* Au1 Cu1 Mg1 Pt1 (space group Pmmm, No. 47): r2SCAN meta-GGA interband ε2 (0.5 eV) 51, interband ε2 (0.75 eV) 38, interband ε2 (1 eV) 39, interband ε2 (1.25 eV) 37, interband ε2 (1.5 eV) 29, interband ε2 (2 eV) 19
* Hf2ZnN (space group R-3m): r2SCAN meta-GGA interband ε2 (0.5 eV) 13, interband ε2 (0.75 eV) 14, interband ε2 (1 eV) 23, interband ε2 (1.25 eV) 25, interband ε2 (1.5 eV) 28, interband ε2 (2 eV) 22
* C4 Ta3 Y1 (space group Cmmm, No. 65): r2SCAN meta-GGA interband ε2 (0.5 eV) 61, interband ε2 (0.75 eV) 24, interband ε2 (1 eV) 13, interband ε2 (1.25 eV) 9.1, interband ε2 (1.5 eV) 7.3, interband ε2 (2 eV) 6.7
* Pd2Au3Bi2 (space group P-1): r2SCAN meta-GGA interband ε2 (0.5 eV) 68, interband ε2 (0.75 eV) 51, interband ε2 (1 eV) 42, interband ε2 (1.25 eV) 31, interband ε2 (1.5 eV) 27, interband ε2 (2 eV) 23
* SrMgNiZn2 (space group Imm2): r2SCAN meta-GGA interband ε2 (0.5 eV) 114, interband ε2 (0.75 eV) 59, interband ε2 (1 eV) 33, interband ε2 (1.25 eV) 23, interband ε2 (1.5 eV) 16, interband ε2 (2 eV) 14
* Ag6 Ga1 In1 Sr2 (space group C2/m, No. 12): r2SCAN meta-GGA interband ε2 (3 eV) 3.8, interband ε2 (5 eV) 3.6
* Co1 Mn1 Y1 (space group Imma, No. 74): r2SCAN meta-GGA interband ε2 (0.5 eV) 45, interband ε2 (0.75 eV) 42, interband ε2 (1 eV) 47, interband ε2 (1.25 eV) 35, interband ε2 (1.5 eV) 27, interband ε2 (2 eV) 21
* Au1 Ca3 Pt2 (space group Cmmm, No. 65): r2SCAN meta-GGA interband ε2 (0.5 eV) 17, interband ε2 (0.75 eV) 16, interband ε2 (1 eV) 21, interband ε2 (1.25 eV) 28, interband ε2 (1.5 eV) 35, interband ε2 (2 eV) 14
* Ag1 Au7 Bi2 In2 (space group C2/m, No. 12): r2SCAN meta-GGA interband ε2 (0.5 eV) 158, interband ε2 (0.75 eV) 91, interband ε2 (1 eV) 54, interband ε2 (1.25 eV) 39, interband ε2 (1.5 eV) 26, interband ε2 (2 eV) 13
* TaAlB (space group Cmcm): r2SCAN meta-GGA interband ε2 (3 eV) 20, interband ε2 (5 eV) 15
* Mg6Pt5Ga (space group Immm): r2SCAN meta-GGA interband ε2 (3 eV) 9.2, interband ε2 (5 eV) 6.0
* Ca1 Ge1 Rh2 Si1 (space group P4/nmm, No. 129): r2SCAN meta-GGA interband ε2 (0.5 eV) 76, interband ε2 (0.75 eV) 62, interband ε2 (1 eV) 43, interband ε2 (1.25 eV) 32, interband ε2 (1.5 eV) 28, interband ε2 (2 eV) 12
* quadruple perovskite DyCu₃Mn₄O₁₂: r²SCAN+U interband ε2 (3 eV) 6.1, interband ε2 (5 eV) 6.2
* Al1 C3 Sc3 (space group Pmma, No. 51): r2SCAN meta-GGA interband ε2 (3 eV) 9.7, interband ε2 (5 eV) 7.2
* BaNiCuZn (space group R3m): r2SCAN meta-GGA interband ε2 (0.5 eV) 86, interband ε2 (0.75 eV) 33, interband ε2 (1 eV) 20, interband ε2 (1.25 eV) 14, interband ε2 (1.5 eV) 17, interband ε2 (2 eV) 13
* S3 Si1 Te3 Y8 (space group R-3m, No. 166): r²SCAN+rVV10 interband ε2 (3 eV) 6.0, interband ε2 (5 eV) 5.9